gas-phase reaction GaH2(NH2) → GaH(NH2) + H / ωB97M(2)//PBE0-D3(BJ) (remark: not checked against measurements) / bond dissociation enthalpy at 298 K 344.7 kJ/mol
hydroxylated α-cristobalite SiO2(101) (single silanols, 4.9 OH/nm²), band of the bend of OH bonded to Hf and Si (mixed with the Si-O stretch of OH bonded to Si; motion of the slab's own bonds; one mode per cell) at the reacting site after the step O-H* + Hf(OMe)4 → O-Hf(OMe)3* + MeOH, computational cell 1.6 nm² in area / PBEsol (remark: not checked against measurements; the product may have lower forms) / surface-normal component of the infrared intensity per cell 130 km/mol
NH2/NH-terminated amorphous Si3N4 (4.3 NH2/nm², 4.3 NH/nm²), reaction N-H* + Hf(MeCp)2Me(OMe) → N-Hf(MeCp)2Me* + MeOH (Hf(MeCp)2Me(OMe) = methoxo(methyl)bis(methylcyclopentadienyl)hafnium), 1.16 nm² of surface per supercell / optB88-vdW//r²SCAN+rVV10 (remark: not checked against measurements; its edge-sharing tetrahedra may be unusually reactive; one patch of a glass that a learned potential made; the slab has a lower form) / reaction energy with the products still adsorbed, referenced to the separated reactants -0.61 eV / overall reaction energy, separated reactants to separated products -0.28 eV / by-product desorption energy 0.33 eV
thermal atomic layer deposition of Mo on Mo(110) using Mo((CH3)3CN)2(N(CH3)2)2 followed by N2H4, doses: 10 Pa for 2 s then 100 Pa for 10 s, with 5 s purges / a mean-field microkinetic model on r²SCAN+rVV10//rev-vdW-DF2 (worse than guessing on published processes) (remark: this model missed its lab check; the model has no sink for the precursor's carbon, so any that stays limits growth; saturation is unsure, as dense layers rebuild the surface; no growth of Mo, with solid MoN favoured; that may be false, as this functional puts deposition too far uphill) / net number of Mo atoms deposited per unit area per cycle at 400 °C 0.00 atoms/nm²
aqueous-phase reaction in which ClO⁻ oxidizes the Ge-Ge bond of the germanium model cluster Ge(GeH3)(OH)2-GeH3, multistep oxidation in 1 M etchant with 3 extra explicit solvent waters / r²SCAN-D4/SMD//B3LYP-D4 (remark: this method missed its lab check; the change with temperature is unreliable; ωB97M-V's barriers for Ge and SiGe are far above those from measured etch rates) / log10 of the Eyring rate constant per bond (s⁻¹) at 80 °C and 1 M etchant 5.1
MoP in P-6m2, H trapped at a vacancy of Mo, H next to 2 Mo, including the vacancy's formation, H taken from H2 gas, removed Mo referred to the pure element / r²SCAN+rVV10 on rescaled r²SCAN geometries (remark: not checked against measurements) / E_sol (no ZPE) 2.38 eV / heat of solution with the ZPE correction calculated in r2SCAN 2.43 eV
amorphous indium gallium zinc oxide with an atomic ratio of In:Ga:Zn = 2:3:1, O atom (neighbours Ga at 1.81 Å (which has 3 O), Ga at 1.87 Å (4 O), In at 2.25 Å (5 O); 2.86 Å from the defect) at an O vacancy (charge +1; the missing O was bonded to 2 Ga and 1 Zn; nearest metals Ga at 1.8 Å, Ga at 1.8 Å, Zn at 2.7 Å, Ga at 3.5 Å and Zn at 3.5 Å) / HSE06 on r²SCAN geometries (remark: a learned potential made the glass; this form is never the stable one in HSE06) / integrated s spin density within the atom's PAW sphere 0.003 electrons / p-orbital spin population in the atom's PAW sphere 0.064 electrons
O2* dissociation to 2 O* on the Ir(111) surface covered with 1.2 EtCp per nm², slab area 1.61 × 10⁻¹⁴ cm² per cell / harmonic transition-state theory on optB88-vdW//rev-vdW-DF2 (remark: the same calculation in rev-vdW-DF2 missed its lab check on clean surfaces' barriers; any barrier to entering the layer is left out) / common logarithm of the reaction probability per surface collision from the gas phase at 300 °C, layer blocking not included 0.0
Ga on Al's site near the interface of amorphous Al2O3 on amorphous InGaZn4O7, 5.2 Å into the amorphous Al2O3 from interface 1, at a site bonded to 4 O / TASK (remark: one site in one model; shallow levels aren't counted) / stable charge state q for any E_F in the a-InGaZn4O7 gap 0.00 e
bare W(110) surface, one impact of a neutral 5 eV F atom, normal incidence, aimed 0.1 Å from the topmost W atom, impact parameters 0.10 Å to top-layer W and 1.48 Å to W lying 2.1 Å below the top, slab temperature 0 K / r²SCAN molecular dynamics (remark: not checked against measurements; the total energy wasn't well conserved; one trajectory, not a mean) / final kinetic energy of the scattered F atom 3.59 eV / F energy retention on reflection 71.8 %
gaseous InHF⁺, singlet, cation of: fluorohydridoindium / ωB97X-D3(BJ) / vibrational zero-point energy 0.232 eV
fluorite AuAl2(110) with one adsorbed N atom per cell, 153 Å² surface cell / LAK + Boltzmann transport (remark: the same calculation in r2SCAN missed its lab check on pure metals; the bare face reconstructs in this cell; includes a change of the whole surface's reconstruction) / diffusivity of surface scattering, 1 - p (0 if perfectly specular) 0.655 / surface-scattering contribution to the resistivity–thickness product per surface, thick-film limit, averaged over current directions 11.63 μΩ cm nm / Δρ·d per surface, thick-film limit, I ∥ [1-10] 12.22 μΩ cm nm / Δρ·d per surface, thick-film limit, I ∥ [001] 11.05 μΩ cm nm / σ_diff per defect 57.3 Å² / increase in ρt over the clean surface, normalized to 1 defect per nm² 10.18 μΩ cm nm
InGaZnO4 (space group R3m) doped with 3.1×10²¹ cm⁻³ Ta on 25% of the Zn sites, crystal with separate Ga and Zn layers, neutral dopants in a periodic supercell, undoped r2SCAN lattice parameters, C_s site symmetry, without SOC / r2SCAN (remark: not checked against measurements; another form is close in energy, and other methods may prefer it) / E_F − E_C (undoped host with the same number of electrons in jellium) 2.722 eV
amorphous gallium-zinc oxide (5:1 Ga:Zn), O atom (bonded to 2 Ga; 3.75 Å from the defect) at interstitial H (charge +1; as a hydroxyl; nearest metals Ga at 2.5 Å, Zn at 2.6 Å, Ga at 2.8 Å, Ga at 3.4 Å and Zn at 3.5 Å) / r2SCAN (remark: such values missed their lab check; a learned potential made the glass; includes a lasting rearrangement of the glass) / NQCC C_Q for ¹⁷O -5.12 MHz / electric-field-gradient (EFG) asymmetry η 0.79
diamond(111) with 1 ML of H (one on each surface C atom), band of the C-H stretch of CH bonded to three C (4 modes per cell) at the reacting site before the step C-H* + SiMe3(NMe2) → C-SiMe3* + HNMe2, computational cell 0.9 nm² in area / rev-vdW-DF2 / ω_harm (intensity-weighted mean) 2844 cm^-1
sapphire (Al2O3), silver at the aluminum position (AgAl), charge state -2, Ag relaxed off-center / HSE06 / silver–oxygen separation (3 closest O atoms neighbouring Ag or its initial position) 2.06 Å / k_stretch(Ag–O) for the 3 nearest O neighbouring Ag or its starting site 12.0 eV/Å² / silver–oxygen separation for the 4th to 6th nearest O atoms in the combined coordination environment of Ag and its original site 2.51 Å / radial force constant for the 4th to 6th shortest Ag–O contacts (counting O atoms neighbouring Ag or its unrelaxed site) 2.3 eV/Å²